First-principles data

non-crystalline In–Ga–Zn oxide with [In]:[Ga]:[Zn] = 5:1:3, O atom (neighbours Zn at 1.99 Å (which has 3 O), In at 2.13 Å (5 O), In at 2.25 Å (6 O), In at 2.41 Å (5 O); 2.51 Å from the defect) at an O vacancy (charge 0; the missing O was bonded to 2 In and 2 Zn; nearest metals Zn at 1.6 Å, Zn at 1.7 Å, In at 2.0 Å, In at 2.3 Å and Ga at 3.3 Å) / LAK with a full core hole on r²SCAN geometries (remark: such values missed their lab check; a learned potential made the glass; the structure isn't a minimum in HSE06) / shift of the onset of the O K-edge absorption (relative to the same atom without the defect) -0.61 eV / shift of the centroid of the O K-edge absorption (relative to the same atom without the defect) -0.18 eV
ordered AlSb0.75As0.25 (space group No. 215), Pt replacing Al, chemically ordered alloy / r²SCAN+rVV10 (remark: the spin is unsure) / unpaired electrons (charge 0) 1 / local moment on the Pt atom (charge 0, in its PAW sphere) 0.27 μB
second intermediate in the aqueous cleavage of the Si-N bond of Si(OH)F2-NHSiH3 (a cluster model of silicon nitride) by HF with H3PO4, 3 further explicit waters, etchant at 1 mol/L, its parts already together, associative path; at this point: adduct / B3LYP-D4/C-PCM / Si-N distance (bond to the leaving group) 1.930 Å
H/h-BN (one atom on a free-standing monolayer with a single B vacancy), permeation TS / RPBE-D3(0) on r²SCAN+rVV10 geometries (remark: the top is no saddle, but the path's highest minimum) / size of the largest atomic moment that opposes the main one (in its PAW sphere) 0.53 μB / size of the largest atomic moment (in its PAW sphere) 0.53 μB
corundum (alumina), Ca replacing Al next to Ge replacing Al, charge +1, spin 1/2, about C1 symmetry, nucleus: Ge with 6 O at 1.88 to 1.92 Å, part of the defect, 5.3 Å from the atom with the most spin / DD-PBE0 on HSE06 geometries / quadrupole coupling eQVzz/h of ⁷³Ge -4.47 MHz / net spin on the atom (in its Voronoi cell) 0.000 electrons
deprotonation of [Ce(C2HO4)(H2O)7]²⁺ in water to give [Ce(C2O4)(H2O)7]⁺ and H⁺, ligand, in any protonation state: oxalate / PBE0-D3(BJ)/SMD//B3LYP-D4 with no outer waters and a literature proton hydration energy (remark: the same calculation in ωB97M-V/SMD missed its lab check; the method's mean absolute error on like measurements is 4.1 log units) / pKa at 25 °C 0.2
non-crystalline In–Ga–Zn oxide with [In]:[Ga]:[Zn] = 3:2:1, O atom (bonded to 2 In, 1 Ga and 1 Zn; 3.97 Å from the defect) at interstitial H (charge -1; as a hydroxyl; nearest metals In at 2.6 Å, In at 2.6 Å, Ga at 2.7 Å, In at 2.7 Å and Ga at 3.0 Å) / r2SCAN (remark: not checked against measurements; a learned potential made the glass; it may ionize in a larger cell; metals trap two of the electrons, and in HSE06 such forms are almost never as stable as charge +1; without the cell's charged background, about 0.2 eV higher per unit of positive charge; with the core hole its sign may differ) / initial-state O 1s binding-energy shift (relative to its element's mean in the defect-free film) -0.24 eV / initial-state O 1s binding-energy shift (relative to the same atom without the defect) -0.05 eV
α-cristobalite SiO2(101) surface with 4.9 single silanol groups/nm², reaction O-SiH2(NHtBu)* + O → O-SiH(NHtBu)* + OH (hydrogen abstraction by a radical; following O-H* + SiH2(NHtBu)2 → O-SiH2(NHtBu)* + tBuNH2; the grafted Si is bonded to one O of the surface), slab area 1.63 nm² per cell / r²SCAN+rVV10 / change in the cell's outward dipole (after the step, with any gaseous product gone, from the surface before the step) -0.04 e Å
amorphous Ga-Zn-O with Ga:Zn = 1:5, O atom (of a hydroxyl; neighbours Ga at 1.89 Å (which has 4 O), Zn at 1.96 Å (4 O); H at 0.988 Å; 0.99 Å from the defect) at interstitial H (charge +1; as a hydroxyl; nearest metals Ga at 2.3 Å, Zn at 2.6 Å, Ga at 2.7 Å, Zn at 2.9 Å and Zn at 3.1 Å) / r²SCAN with half a core hole (remark: such values missed their lab check; a learned potential made the glass) / shift of the onset of the O K-edge absorption (relative to the same atom without the defect) 1.96 eV / shift of the centroid of the O K-edge absorption (relative to the same atom without the defect) 1.22 eV
Al7BN8 (space group No. 8), Bi replacing B, atomically ordered alloy, each species in equilibrium with its pure elemental phase / rev-vdW-DF2 with HSE06 band edges (remark: not converged with the cell's size; not checked against measurements) / formation energy with Fermi level in mid gap 3.91 eV / most stable charge with Fermi level in mid gap 0.00 e
rearranged form of amorphous HfO2 with F, then modified (added HF: 6.7 per nm²), recoil ejection of HfF5 from the surface, recoil of 12.83 eV along the outward normal given to the entire HfF5 group with the ligands it shares with neighbours, 2 Hf–F and 3 F–Hf surface bonds, Hf 1.62 Å beneath the top atom, cell area 1.19 nm², 0 K, one trajectory / r²SCAN molecular dynamics (remark: may be off, as the trajectory didn't conserve energy well; a learned potential made the glass) / greatest force pulling the HfF5 back 5.31 eV/Å / rise of the HfF5 at the greatest force 0.43 Å / angle of its flight from the normal (as the HfF5 comes clear) 5 degrees / kinetic energy of its lateral motion (as the HfF5 comes clear) 0.05 eV / kinetic energy of its rotation and vibration (as the HfF5 comes clear) 0.51 eV / kinetic energy of the slab (as the HfF5 comes clear) 1.09 eV
aqueous conversion of [Pb(C2H4NO2)(OH)(H2O)] (distorted seesaw, singlet, ligand bound by 1 amine N and 1 carboxyl O) to [Pb(C2H4NO2)(OH)(H2O)2] (seesaw, singlet, ligand bound by 1 carboxyl O), balanced by liquid water; ligand, in any protonation state: glycinate / PBE0-D3(BJ)/SMD//B3LYP-D4 with no outer waters (remark: not checked against measurements) / standard Gibbs energy change at 25 °C 30.9 kJ/mol
(Mg, Ti)-codoped w-Al0.67Sc0.33N with Mg on 4.17% and Ti on 4.17% of cation sites, zero stress, one Al28Sc16Ti2Mg2N48 SQS supercell, best unconstrained minimum-energy path found for switching 48 f.u. / PBEsol (remark: not checked against measurements) / switching barrier 21.6 meV per formula unit
ethyl-to-ethylidene step CpRu(CO)2Et* → CpRu(CO)2(CHCH3)* + H* on Ru(10-15) with a precoverage of 4.1 C2H5 per square nanometre, cell cross-section 1.69 nm^2 / r²SCAN+rVV10//rev-vdW-DF2 (remark: the same calculation in rev-vdW-DF2 missed its lab check on clean surfaces' barriers) / activation barrier from the adsorbed reactant 0.05 eV
NH3-facilitated reaction of water with Si(SiH3)2(OH)-SiH3 (a silicon cluster model) that breaks the Si–Si bond in aqueous solution, explicit solvation by 3 extra waters, 1 molar etchant, direct channel, not via an adduct / B3LYP-D4/C-PCM (remark: this method missed its lab check) / Gibbs energy rise at 25 °C (between the two points that set ωB97M-V's barrier) 77.3 kJ/mol
near-interface Si vacancy at nitrided SiO2 on the polar faces of 4H-SiC, 3.2 Å into the 4H-SiC from interface 1, the Si face, (0001), of 4H-SiC against nitrided SiO2, at a site bonded to 4 C, Fermi level at the VBM of 4H-SiC, against Si / HSE06 (remark: one site in one model; the defect moves or rebonds away from this site; its rebonding leaves an atom further out short of a bond; not checked against measurements) / formation energy (charge +2) 4.00 eV / formation energy (charge +1) 5.01 eV